Simulation summary

Calculations on a Σ5(310) grain boundary in Mo with r²SCAN (VASP, on a learned potential's structure, cutoff ev: 450, mesh ang: 45, semicore: True) yield a specific grain-boundary energy of 1.85 J/m². Calculations on a Σ17(410) grain boundary in Mo, second form, with O in hole 1 with PET-MAD (a learned potential) yield an E_seg per defect of -2.23 eV, a specific grain-boundary energy of 1.20 J/m² and a grain boundary excess volume of 0.310 Å. With a tunnelling model on r²SCAN (VASP, relaxed), we obtain for substitutional In on Ge site 7 (7 Ti and 1 Ge neighbors) in the film of the amorphous Ti0.50Ge0.50/Ge contact (sample 1) a decimal logarithm of the specific contact resistivity in ohm cm² of -9.11. With r²SCAN (CP2K, relaxed), we obtain for Pb hopping along Si⁰-Sn(for Si²⁺)-O at a rough Si(001)/SiO2 interface (entry 7: Si-Si 2.40 Å, Si-O-Si 132°) an energy of formation relative to the atom in the silicon crystal of 0.885 eV and a final-state energy relative to the initial state of the hop of -1.46 eV. Calculations on O migration along the Si⁰–Si²⁺–NH path (NH substituting for O) at the Si(111)/SiO2 interface under +1.0% strain (model A, entry 71, Si–Si bond length 2.41 Å, Si–O–Si bond angle 148°) with PET-MAD (a learned potential) yield an energy of formation relative to the atom in the silicon crystal of -1.72 eV and a final-state energy relative to the initial state of the hop of 4.00 eV. Calculations on an O adlayer on a monolayer Pt film on Au(111) under an imposed strain of -3% with PET-MAD (a learned potential) yield an energy of adsorption of oxygen at 1/4 ML surface coverage of -2.22 eV, an energy of adsorption of additional oxygen from 1/4 up to 1/2 monolayer coverage of -1.42 eV, an O adsorption energy (θ = 1/2 → 1 ML) of -0.107 eV and a ν(O–surface) at 1/4 ML coverage of 423 1/cm. With PET-MAD (a learned potential), we obtain for the Cu Σ9(221) grain boundary with O at interstitial site 1 (2× supercell) an E_seg per defect of -0.929 eV and a grain boundary excess volume of 0.387 Å. With PET-MAD (a learned potential, unrelaxed), we obtain for the P-on-Si defect in atomic layer 4 (site 1, next to 4 Si atoms) of the Si/amorphous Zr0.50Si0.50 junction, sample 2 a segregation energy relative to the bulk of -0.0893 eV. Calculations on oxygen on a monolayer of Be on Ru(0001) at +3% strain with PET-MAD (a learned potential) yield an energy of adsorption of oxygen at 1/4 ML surface coverage of -6.25 eV, an energy of adsorption of additional oxygen from 1/4 up to 1/2 monolayer coverage of -6.50 eV, an O adsorption energy (θ = 1/2 → 1 ML) of -6.88 eV and a ν(O–surface) at 1/4 ML coverage of 399 1/cm. With OrbMol (a learned potential, on PBE0 structures), we obtain for the formation of F3Si–AlH–OH from AlH and F3Si–OH by insertion a precursor complex binding energy of 12.74 kJ mol⁻¹, a ΔE‡ for insertion of 53.47 kJ mol⁻¹ and a ΔE of reaction of -111.40 kJ mol⁻¹. Calculations on H hopping along Si³⁺-Si³⁺-CH2(for O) at a Si(110)/SiO2 interface, model H (entry 10: Si-Si 2.32 Å, Si-O-Si 122°) with r²SCAN (CP2K, on a learned potential's structure) yield a final-state energy relative to the initial state of the hop of 0.165 eV and a hopping barrier of 1.68 eV. With kinetic Monte Carlo on PET-MAD (a learned potential), we obtain for oxygen adsorbed on a single atomic layer of palladium on gold (111) after a dose of 300 langmuir of O2 at 300 kelvin an oxygen surface coverage of 0.67 ML. With HSE06 (our DFT code), we obtain for oxygen on a monolayer of Al on Cu(111) (remark: a layer is far from its own lattice) an energy of adsorption of oxygen at 1/4 ML surface coverage of -3.87 eV, an energy of adsorption of additional oxygen from 1/4 up to 1/2 monolayer coverage of -3.82 eV, an O adsorption energy (θ = 1/2 → 1 ML) of -3.73 eV and a ΔWF at 1/4 ML coverage of 0.43 eV. Calculations on a Σ3 twist (110) grain boundary in Cu, second form with PET-MAD (a learned potential) yield a specific grain-boundary energy of 0.793 J/m² and a grain boundary excess volume of 0.154 Å. With a tunnelling model on HSE06 with spin–orbit coupling, we obtain for the In-on-Si defect in atomic layer 2 (site 4, next to 4 Si atoms) of the Si/amorphous Ti0.50Si0.50 junction, sample 24 a decimal logarithm of the specific contact resistivity in ohm cm² of -9.12. With PET-MAD (a learned potential, unrelaxed), we obtain for substitutional Sb on Si site 1 (3 Ge and 1 Si neighbors) in layer 3 of the a-Ti0.50(Si,Ge)0.50/Si0.5Ge0.5 interface (sample 7) a segregation energy relative to the bulk of -0.099 eV.